Computed values

Q: What does r2SCAN+rVV10//rev-vdW-DF2 give for the reaction RuCl2(CO)3(g) + H2(g) → Ru(s) + 3 CO(g) + 2 HCl(g) (remark: this method missed its lab check, putting depositions too far uphill)?
A: The electronic energy of reaction is 2.43 eV, the ΔG_rxn (200 °C, each gas at 1 bar) is 0.27 eV, the ΔG_rxn (300 °C, each gas at 1 bar) is -0.14 eV and the ΔG_rxn (400 °C, each gas at 1 bar) is -0.55 eV.

Task: estimate the RPBE//rev-vdW-DF2 result for the reaction AlH3(N(CH3)3)(g) + 1/2 [RhCl3]2(g) → Rh(s) + AlCl3(g) + N(CH3)3(g) + 3/2 H2(g) (remark: this method missed its lab check, putting depositions too far uphill).
Answer: electronic energy of reaction -4.69 eV, ΔG_rxn (200 °C, each gas at 1 bar) -5.88 eV, ΔG_rxn (300 °C, each gas at 1 bar) -6.11 eV and ΔG_rxn (400 °C, each gas at 1 bar) -6.34 eV

Task: estimate the optB88-vdW//rev-vdW-DF2 result for the reaction MoOF4(g) + 3 HCOOH(g) → Mo(s) + 3 CO2(g) + H2O(g) + 4 HF(g) (remark: this method missed its lab check, putting depositions too far uphill).
Answer: electronic energy of reaction 1.55 eV, ΔG_rxn (200 °C, each gas at 1 bar) -1.01 eV, ΔG_rxn (300 °C, each gas at 1 bar) -1.51 eV and ΔG_rxn (400 °C, each gas at 1 bar) -2.02 eV

Q: What does RPBE//rev-vdW-DF2 give for the reaction Ta(CH3O)5(g) + 2 SiH4(g) → TaSi2(s) + 5 CO(g) + 23/2 H2(g) (remark: this method missed its lab check, putting depositions too far uphill)?
A: The electronic energy of reaction is 8.99 eV, the ΔG_rxn (200 °C, each gas at 1 bar) is -1.05 eV, the ΔG_rxn (300 °C, each gas at 1 bar) is -2.73 eV and the ΔG_rxn (400 °C, each gas at 1 bar) is -4.43 eV.

Q: What does optB88-vdW//rev-vdW-DF2 give for Ni(CH2CHCH2)2(g) + 2 SiH2I2(g) → NiSi2(s) + 3 C2H2(g) + 4 H2(g) + 2 I2(g) (remark: this method missed its lab check, putting depositions too far uphill)?
A: The electronic energy of reaction is 7.55 eV, the ΔG_rxn (200 °C, each gas at 1 bar) is 3.22 eV, the ΔG_rxn (300 °C, each gas at 1 bar) is 2.46 eV and the ΔG_rxn (400 °C, each gas at 1 bar) is 1.69 eV.

Q: What does r2SCAN+rVV10//rev-vdW-DF2 give for the reaction IrH(CO)4(g) → Ir(s) + 4 CO(g) + 1/2 H2(g) (remark: this method missed its lab check, putting depositions too far uphill)?
A: The electronic energy of reaction is 2.79 eV, the ΔG_rxn (200 °C, each gas at 1 bar) is 0.32 eV, the ΔG_rxn (300 °C, each gas at 1 bar) is -0.15 eV and the ΔG_rxn (400 °C, each gas at 1 bar) is -0.61 eV.

Task: estimate the RPBE//rev-vdW-DF2 result for the reaction 1/2 [Cu(iPr-amd)]2(g) + 25/6 [AlH(CH3)2]2(g) → CuAl2(s) + 1/3 Al(iPr-amd)(CH3)2(g) + 2/3 AlH2(iPr-amd)(g) + 16/3 Al(CH3)3(g) + 7/2 H2(g) (iPr-amd: N,N'-diisopropylacetamidinate) (remark: this method missed its lab check, putting depositions too far uphill).
Answer: electronic energy of reaction 0.36 eV, ΔG_rxn (200 °C, each gas at 1 bar) -3.62 eV, ΔG_rxn (300 °C, each gas at 1 bar) -4.38 eV and ΔG_rxn (400 °C, each gas at 1 bar) -5.14 eV

Task: estimate the optB88-vdW//rev-vdW-DF2 result for the reaction [RuCl2(CO)3]2(g) + 10 SiH3Cl(g) → Ru2Si3(s) + 7 SiCl2(g) + 6 CO(g) + 15 H2(g) (remark: this method missed its lab check, putting depositions too far uphill).
Answer: electronic energy of reaction 9.52 eV, ΔG_rxn (200 °C, each gas at 1 bar) -2.24 eV, ΔG_rxn (300 °C, each gas at 1 bar) -4.43 eV and ΔG_rxn (400 °C, each gas at 1 bar) -6.62 eV